Calculated properties

HgCdS2 (mercury cadmium sulfide) in P3m1, #156, hole transport
functional: r2SCAN + SOC
remark: The undoped crystal's own electrons and holes change the coefficient by 10 μV/K or more up to 10¹⁸ per cm³ at 600 K and up to 10¹⁹ at 900 K, and the second set's often at heavier doping and lower temperature too. Those values, of which some even have their sign reversed, hang on the gap, and on giving electrons and holes the same relaxation time. r2SCAN usually makes a gap too narrow. HSE06 gives these bands a gap of 1.17 eV
Seebeck coefficient α for a doping density of 1e+18/cm³ at room temperature: 551 uV/K
Seebeck coefficient α for a doping density of 1e+19/cm³ at room temperature: 355 uV/K
Seebeck coefficient α for a doping density of 1e+20/cm³ at room temperature: 172 uV/K
Seebeck coefficient α for a doping density of 1e+21/cm³ at room temperature: 60 uV/K

Hf3ZrO8 (hafnium zirconium oxide) in P-1, #2, electron transport
functional: r2SCAN + SOC
Seebeck coefficient α for a doping density of 1e+18/cm³ at room temperature: -595 uV/K
Seebeck coefficient α for a doping density of 1e+19/cm³ at room temperature: -398 uV/K
Seebeck coefficient α for a doping density of 1e+20/cm³ at room temperature: -209 uV/K
Seebeck coefficient α for a doping density of 1e+21/cm³ at room temperature: -65 uV/K

Sr2Si5N8 in Pmn21, #31, hole transport
functional: r2SCAN + SOC
Seebeck coefficient α for a doping density of 1e+18/cm³ at room temperature: 628 uV/K
Seebeck coefficient α for a doping density of 1e+19/cm³ at room temperature: 430 uV/K
Seebeck coefficient α for a doping density of 1e+20/cm³ at room temperature: 237 uV/K
Seebeck coefficient α for a doping density of 1e+21/cm³ at room temperature: 82 uV/K

Na2B2O4(OH)4·6H2O in P-1, #2, electron transport
functional: HSE06 + SOC
Seebeck coefficient α for a doping density of 1e+18/cm³ at room temperature: -591 uV/K
Seebeck coefficient α for a doping density of 1e+19/cm³ at room temperature: -394 uV/K
Seebeck coefficient α for a doping density of 1e+20/cm³ at room temperature: -204 uV/K
Seebeck coefficient α for a doping density of 1e+21/cm³ at room temperature: -62 uV/K

BiMg2InO6 in R3, holes
functional: HSE06 + SOC
Seebeck coefficient α for a doping density of 1e+18/cm³ at room temperature: 764 uV/K
Seebeck coefficient α for a doping density of 1e+19/cm³ at room temperature: 566 uV/K
Seebeck coefficient α for a doping density of 1e+20/cm³ at room temperature: 369 uV/K
Seebeck coefficient α for a doping density of 1e+21/cm³ at room temperature: 180 uV/K

RbZnBP2O8 in P-1, electrons
functional: r2SCAN + SOC
Seebeck coefficient α for a doping density of 1e+18/cm³ at room temperature: -419 uV/K
Seebeck coefficient α for a doping density of 1e+19/cm³ at room temperature: -228 uV/K
Seebeck coefficient α for a doping density of 1e+20/cm³ at room temperature: -77 uV/K

CaGa2As2 in R-3m, holes
functional: r2SCAN + SOC
remark: The undoped crystal's own electrons and holes change the coefficient by 10 μV/K or more up to 10¹⁹ per cm³ at 600 K and up to 10¹⁹ at 900 K, and the second set's often at heavier doping and lower temperature too. Those values hang on the gap, and on giving electrons and holes the same relaxation time. r2SCAN usually makes a gap too narrow. HSE06 gives these bands a gap of 0.38 eV
Seebeck coefficient α for a doping density of 1e+18/cm³ at room temperature: 239 uV/K
Seebeck coefficient α for a doping density of 1e+19/cm³ at room temperature: 97 uV/K
Seebeck coefficient α for a doping density of 1e+20/cm³ at room temperature: 33 uV/K

Hf3SnO8 (hafnium tin oxide) in P2, #3, electron transport
functional: HSE06 + SOC
Seebeck coefficient α for a doping density of 1e+18/cm³ at room temperature: -504 uV/K
Seebeck coefficient α for a doping density of 1e+19/cm³ at room temperature: -308 uV/K
Seebeck coefficient α for a doping density of 1e+20/cm³ at room temperature: -132 uV/K
Seebeck coefficient α for a doping density of 1e+21/cm³ at room temperature: -45 uV/K

Cd2Os(CN)6 in P-31m, holes
functional: HSE06 + SOC
Seebeck coefficient α for a doping density of 1e+18/cm³ at room temperature: 524 uV/K
Seebeck coefficient α for a doping density of 1e+19/cm³ at room temperature: 329 uV/K
Seebeck coefficient α for a doping density of 1e+20/cm³ at room temperature: 154 uV/K
Seebeck coefficient α for a doping density of 1e+21/cm³ at room temperature: 62 uV/K

Cd3SiO5 in P4/nmm, #129, hole transport
functional: HSE06 + SOC
Seebeck coefficient α for a doping density of 1e+18/cm³ at room temperature: 663 uV/K
Seebeck coefficient α for a doping density of 1e+19/cm³ at room temperature: 466 uV/K
Seebeck coefficient α for a doping density of 1e+20/cm³ at room temperature: 279 uV/K
Seebeck coefficient α for a doping density of 1e+21/cm³ at room temperature: 129 uV/K

AsTeSe in C2/m, #12, electron transport
functional: HSE06 + SOC
Seebeck coefficient α for a doping density of 1e+18/cm³ at room temperature: -343 uV/K
Seebeck coefficient α for a doping density of 1e+19/cm³ at room temperature: -187 uV/K
Seebeck coefficient α for a doping density of 1e+20/cm³ at room temperature: -125 uV/K
Seebeck coefficient α for a doping density of 1e+21/cm³ at room temperature: -47 uV/K

Ca4Al2Si2O11 in C2, #5, electron transport
functional: r2SCAN + SOC
Seebeck coefficient α for a doping density of 1e+18/cm³ at room temperature: -408 uV/K
Seebeck coefficient α for a doping density of 1e+19/cm³ at room temperature: -217 uV/K
Seebeck coefficient α for a doping density of 1e+20/cm³ at room temperature: -72 uV/K
Seebeck coefficient α for a doping density of 1e+21/cm³ at room temperature: -29 uV/K

LiH4IO6·H2O in P-1, holes
functional: HSE06 + SOC
Seebeck coefficient α for a doping density of 1e+18/cm³ at room temperature: 681 uV/K
Seebeck coefficient α for a doping density of 1e+19/cm³ at room temperature: 483 uV/K
Seebeck coefficient α for a doping density of 1e+20/cm³ at room temperature: 288 uV/K
Seebeck coefficient α for a doping density of 1e+21/cm³ at room temperature: 108 uV/K

Hg2P3Cl in C2/c, #15, electron transport
functional: HSE06 + SOC
Seebeck coefficient α for a doping density of 1e+18/cm³ at room temperature: -413 uV/K
Seebeck coefficient α for a doping density of 1e+19/cm³ at room temperature: -222 uV/K
Seebeck coefficient α for a doping density of 1e+20/cm³ at room temperature: -77 uV/K
Seebeck coefficient α for a doping density of 1e+21/cm³ at room temperature: -31 uV/K

GaAlN2 (gallium aluminum nitride) in P3m1, #156, electron transport
functional: r2SCAN + SOC
Seebeck coefficient α for a doping density of 1e+18/cm³ at room temperature: -315 uV/K
Seebeck coefficient α for a doping density of 1e+19/cm³ at room temperature: -137 uV/K
Seebeck coefficient α for a doping density of 1e+20/cm³ at room temperature: -36 uV/K

Sc4C3 (scandium carbide) in I-43d, #220, electron transport
functional: HSE06 + SOC
Seebeck coefficient α for a doping density of 1e+18/cm³ at room temperature: -487 uV/K
Seebeck coefficient α for a doping density of 1e+19/cm³ at room temperature: -293 uV/K
Seebeck coefficient α for a doping density of 1e+20/cm³ at room temperature: -128 uV/K
Seebeck coefficient α for a doping density of 1e+21/cm³ at room temperature: -56 uV/K